At the DFT (r2SCAN) level, NiTaO4 (I41md) shows a largest local spin magnetic moment μ_spin of 0.990 μB.